First-principles data

Task: estimate the r2SCAN+rVV10 result for MgInAlP$_{2}$Se in Pc.
Answer: enthalpy of formation -0.80 eV per atom

Q: What does r2SCAN+rVV10 give for K$_{2}$La$_{5}$In$_{2}$Te$_{6}$ in P-3m1?
A: The enthalpy of formation is -1.57 eV per atom.

Task: estimate the DFT (r2SCAN) result for Zr$_{4}$Ru$_{3}$Ag$_{2}$ in I4/mmm.
Answer: modulus of rigidity (G) 49 GPa and Young's modulus E 133 GPa

Task: estimate the DFT (r2SCAN) result for TiPd$_{4}$Zn$_{3}$ in I4/mmm.
Answer: enthalpy of formation -0.61 eV per atom

Q: What does r2SCAN+rVV10 give for CdAl$_{2}$SiAs$_{4}$ in I-4?
A: The net spin moment is 0.00 μB per atom.

Q: What does HSE06 with spin-orbit coupling where it matters, at 300 K give for BaCd$_{2}$Te$_{3}$ in Pmn2$_{1}$ (carriers: holes)?
A: The HSE06 density-of-states hole mass m$_{dh}$ is 0.58 mₑ.

Task: estimate the DFT (r2SCAN) result for Lu$_{2}$NiSn$_{6}$ in Cmmm.
Answer: ρ 8.86 g/cm3, formation energy with respect to competing phases 1 meV/atom, crystal binding energy relative to isolated atoms 4.05 eV per atom and DOS at E$_{F}$ 0.31 per eV per atom

Q: What does DFT (r2SCAN) give for the (10-1) face of Mo$_{15}$As$_{11}$ in Cm?
A: The surface formation energy is 1.12 J/m2.

Q: What does r2SCAN+rVV10 give for the (111) face of BaTeSe in Cc?
A: The surface formation energy is 0.37 J/m2.

Task: estimate the DFT (r2SCAN) result for the (110) surface of La2ThSiTe3 in P212121.
Answer: adsorption energy of intact H$_{2}$ (r²SCAN) -0.12 eV

Q: What does DFT (r2SCAN) give for Sm2Ni2Si2I in P-4m2?
A: The volume is 22.4 A^3/atom.

Q: What does DFT (r2SCAN) give for Na8Ca2Zr26N39 in P1?
A: The volume is 13.5 A^3/atom.

Task: estimate the r2SCAN, against HSE06's band edges result for P on S's site in Cs2Zn3Te2S2 in Ima2.
Answer: donor level below the CBM 2.14 eV, dopant acceptor level above the VBM 0.91 eV and deepest defect energy level (above the VBM or below the CBM, whichever is closer) 0.91 eV

Task: estimate the DFT (r2SCAN) result for beryllium tetraboride in Pnma.
Answer: ρ 2.10 g/cm3, formation energy with respect to competing phases 192 meV/atom, crystal binding energy relative to isolated atoms 5.62 eV per atom and DOS at E$_{F}$ 0.03 per eV per atom
As measured, BeB4 (tetragonal) has a density of 2.57 g/cm³ (300 K, pycnometric).

Q: What does DFT (r2SCAN) give for W8TcSi in P4/nmm?
A: The net spin moment is 0.00 μB per atom.

Q: What does DFT (PBEsol) give for Hf$_{3}$NiAu$_{2}$Al$_{2}$Sn in Imm2?
A: The volume is 19.6 A^3/atom.

Q: What does r2SCAN+rVV10 give for Th$_{13}$O$_{14}$Te$_{12}$ in I4/mmm (face: (1 1 14))?
A: The average surface energy γ$_{avg}$ of the Wulff particle is 0.56 J/m2, the Wulff area ratio A$_{hkl}$/A$_{total}$ for the dominant form is 66 %, the flatness of the Wulff polyhedron is 4.17, the crystal elongation from the Wulff construction is 1, the Wulff crystal sphericity is 0.67 and the formation energy of a 5 nm nanoparticle is -2.897 eV per atom.

Task: estimate the hybrid DFT (HSE06) result for Ba$_{16}$W$_{7}$ReO$_{39}$N in Cm.
Answer: volume 15.4 A^3/atom

Q: What does DFT (r2SCAN) give for the (100) face of sodium bismuth disulfide in P4$_{1}$2$_{1}$2?
A: The surface formation energy is 0.31 J/m2.

Task: estimate the DFT (r2SCAN) result for HgPtS$_{2}$ in P2$_{1}$/c.
Answer: ε$_{∞}$ (r2SCAN) 10.15

Q: What does r2SCAN+U give for La$_{15}$AgCu$_{16}$O$_{48}$ in R32?
A: The net spin moment is 0.01 μB per atom.

Q: What does DFT (r2SCAN) give for TiZnGa$_{2}$ in P4/mmm?
A: The ρ is 7.05 g/cm3, the formation energy with respect to competing phases is 5 meV/atom, the crystal binding energy relative to isolated atoms is 3.37 eV per atom and the DOS at E$_{F}$ is 0.27 per eV per atom.

Q: What does HSE06 with spin-orbit coupling where it matters, over all directions give for InAlO3 in P63/mmc (carriers: electrons)?
A: The effective mass of electrons is 0.30 mₑ.

Q: What does DFT (r2SCAN) give for the (102) face of CuAl$_{2}$PN$_{4}$ in I-42m?
A: The surface formation energy is 2.42 J/m2.